Calculated properties

MgZrRuRh (P4mm, tetragonal) by PBEsol -> elastic Debye temperature 387.5 K